Simulation summary

Q: What does r2SCAN+rVV10, averaged at 300 K give for rhombohedral tin disulfide (R-3m, rhombohedral)?
A: The avg. mh* is 1.32 m0.

Q: What does HSE06 hybrid DFT give for MgIn2SnP4 (I-42m)?
A: The calculated minimum direct energy gap is 1.81 eV.

Task: estimate the r2SCAN meta-GGA result for Ca2Pd3Au (R-3m).
Answer: ħω_p (r²SCAN) 4.29 eV, 300 K resistivity of 8-nm-wide square nanowires calculated with the r²SCAN functional 23.1 μΩ·cm, electrical resistivity due to phonon scattering at 77 K, calculated with Ziman's formula and the r2SCAN functional 2.46 μΩ·cm, r2SCAN phonon-limited TCR at 300 K 0.35 % per K, Drude relaxation time at 300 K (r2SCAN) 21.4 fs and electrical resistivity anisotropy ratio (max/min) 1.61

Task: estimate the r2SCAN meta-GGA result for La2NiI2 (P-6m2).
Answer: theoretical density 5.22 g cm⁻³, energy above the convex hull of competing phases 206 meV per atom, crystal binding energy relative to isolated atoms 3.96 eV atom⁻¹ and density of states at the Fermi energy 0.50 per eV per atom

Q: What does r2SCAN meta-GGA give for cubic PoTe (Fm-3m, cubic)?
A: The ΔHf is 0.0 eV atom⁻¹.

Q: What does HSE06 hybrid DFT give for SrZn2As2 (P-3m1)?
A: The magnetization M is 0.0 μB per atom.

Task: estimate the r2SCAN meta-GGA result for monoclinic BaO6Sr2Te (P21/c, monoclinic).
Answer: theoretical density 5.94 g cm⁻³, energy above the convex hull of competing phases 8 meV per atom and crystal binding energy relative to isolated atoms 5.05 eV atom⁻¹

Q: What does phonons alone in r2SCAN, at 300 K give for hexagonal lithium monoboride (P63/mmc, hexagonal)?
A: The r2SCAN electron mean free path at 300 K is 16.5 nm.